Computed values

We ran PBEsol+DMFT on monoclinic chromium vanadate [C2/m] (same cell size and shape as NiVO4) and found that its largest lasting moment of a d shell in the paramagnet is 2.807 μB and its largest instantaneous moment of a d shell is 2.990 μB.
We ran B1WC on trigonal Cd2MgSSe2 [P-3m1] and found that its calculated band gap is 1.3 eV.
When orthorhombic PtCo5Al6 [Cmmm] (at a pressure of 8 GPa) is calculated with PBEsol, the volume is 11 Å³/atom.
When SiSn [P-3m1] (-1% uniaxial strain along [11-20]) is calculated with PBEsol, the energy relative to the unstrained cell is 0.885 meV/atom and the uniaxial stress, positive in tension is -1.049 GPa.
We ran optB88-vdW on trigonal Ta2ReS4Se2 [P3m1] (remark: doubtful: it includes the strain energy of another functional's geometry) and found that its formation energy is -0.9 eV/atom.
We ran r²SCAN on monoclinic Ta2TiVC3 [Cm] and found that its mean distance from the Ti site to its 4 nearest neighbours is 2.116 Å.
When monoclinic Zr4PSe5 [C2/m] (+2.4% biaxial strain in (001), no Poisson relaxation) is calculated with PBEsol, the energy relative to the unstrained cell is 13.80 meV/atom and the mean in-plane stress, positive in tension is 3.935 GPa.
When trigonal InGa4AlN6 [P3] is calculated with PBEsol, the median energy of the optical transitions is 7.089 eV and the hole mass (harmonic mean over directions) is 0.426 m_e.
When monoclinic carbon tetrafluoride [C2/c] is calculated with LMBJ, the calculated smallest direct gap is 16.64 eV.
When rhombohedral ScVB2O6 [R-3] is calculated with AK13, the largest spin moment on one atom is 1.969 μB.
When tetragonal Ba2Mg4GaSn3 [P-4m2] (under uniaxial strain of +1% in the [001] direction) is calculated with PBEsol, the volume is 28 Å³/atom.
When cubic BaTiO3 [Pm-3m] is calculated with PBEsol, the median energy of the optical transitions is 6.082 eV.
We ran HSE06 on tetragonal perovskite potassium manganese fluoride [I4/mcm] (under uniaxial strain of -1.5% in the [001] direction) (remark: not the ground state) and found that its net magnetic moment is 1.0 μB/atom.
When tetragonal Mo2WGe2 [P4/mbm] is calculated with r²SCAN, the elastic constant C33 is 297.1 GPa, the elastic constant C44 is 131.1 GPa, the Poisson's ratio (Hill average) is 0.361, the longitudinal speed of sound in a polycrystal is 5.314 km/s, the transverse speed of sound in a polycrystal is 2.481 km/s and the elastic Debye temperature is 335.9 K.
We ran SevenNet-0+D3(BJ) (machine-learned potential) on monoclinic HfZr3Se12 [Cm] (under uniaxial strain of +1.5% in the [010] direction) and found that its energy relative to the unstrained cell is 0.930 meV/atom and its uniaxial stress, positive in tension is 0.893 GPa.
When triclinic C5H4P2O3Se2 [P-1] (at a pressure of 2 GPa) is calculated with r2SCAN+D4, the hole mass (harmonic mean over directions) is 1.625 m_e.